NaFeIO6 (C2) / r2SCAN+U / net magnetization 0.00 μB/atom
BaBiO₂F (Pmma, #51) / r2SCANh / net magnetization 0.00 μB/atom
TmPt3 (Pm-3m) / r2SCAN (remark: 4f moments left out) / net magnetization 0.00 μB/atom
Rh₂TiAl (P4/mmm, #123) / r2SCAN / net magnetization 0.00 μB/atom
Li₂RhSb (F-43m, #216) / r2SCAN / net magnetization 0.00 μB/atom
LaRhAsO (P4/nmm, #129) / r2SCAN (remark: the magnetic order is undecided) / net magnetization 0.00 μB/atom
M-yttrium tantalate (C2/c, #15) / r2SCAN / net magnetization 0.00 μB/atom
K₃TcO₂(CN)₄ (P-1, #2) / r2SCAN / net magnetization 0.00 μB/atom
TlZr₂N₂ (I4/mmm, #139) / r2SCAN+rVV10 / net magnetization 0.00 μB/atom
AuCl₂ (gold(I,III) chloride) (P-1, #2) / r2SCAN+D4 / net magnetization 0.00 μB/atom
YAgB₄S₈ (C2, #5) / r2SCAN / net magnetization 0.00 μB/atom
SrAc₂S₄ (I-42d, #122) / r2SCAN / net magnetization 0.00 μB/atom
AgSc2SbTe2 (P3m1) / PBE / net magnetization 0.00 μB/atom
CeFeCoB6 (Imm2) / r2SCAN / net magnetization 0.27 μB/atom
AgBiTe₂ (silver bismuth telluride) (P3m1, #156) / rev-vdW-DF2 / net magnetization 0.00 μB/atom
TmNi2B2 (C2/c) / PBE (remark: 4f moments left out) / net magnetization 0.00 μB/atom
Heusler Ir2MnAl (Fm-3m) / r2SCAN / net magnetization 0.00 μB/atom
Sr₂RuN₂ (I4/mmm, #139) / r2SCAN / net magnetization 0.00 μB/atom
K4Mn3O4(OH)2 (C2) / r2SCAN / net magnetization 0.33 μB/atom
CeGd₂NpO₆ (Pm, #6) / r2SCAN / net magnetization 0.90 μB/atom
BaPtSi (P-6m2) / r2SCAN / net magnetization 0.00 μB/atom
Fe₃Ir₄Be (P-3m1, #164) / r2SCAN (remark: the magnetic order is undecided) / net magnetization 0.00 μB/atom
Ba₃Tm₄O₉ (R3, #146) / HSE06 (remark: 4f moments left out) / net magnetization 0.00 μB/atom
Sr₃PbMn₄O₁₂ (Im-3m, #229) / r2SCAN+U / net magnetization 0.00 μB/atom
NaLuHg₂F₆ (Cmcm, #63) / r2SCAN / net magnetization 0.00 μB/atom
C2H3O2Cl (P21) / r2SCAN+D4 / net magnetization 0.00 μB/atom
CsNbO3 (P-1) / r2SCAN / net magnetization 0.00 μB/atom
PbMg2O4 (Imma) / r2SCAN / net magnetization 0.00 μB/atom
LiLaAgZn (F-43m, #216) / r2SCAN / net magnetization 0.00 μB/atom
GdPtCu₃Be (P-6m2, #187) / r2SCAN / net magnetization 0.00 μB/atom
HfNi₃H₄ (Pmc2₁, #26) / r2SCAN / net magnetization 0.00 μB/atom
LiIrF4 (I-42m) / r2SCAN+U / net magnetization 0.00 μB/atom